Within r2SCAN on HSE06 geometries, Sc on Si's site in diamond cubic Si (Fd-3m) (charge 0, spin 1/2, about Cs symmetry, nucleus: Si with 4 Si at 2.35 to 2.36 Å, 7.17 Å from the atom with the most spin, mean of 2 alike) (remark: sensitive to the k-mesh; the isotropic part lacks core polarization) is found to have an isotropic ²⁹Si hyperfine coupling a of -4.23 MHz and an axial ²⁹Si hyperfine coupling b (A∥ = a + 2b) of -1.34 MHz.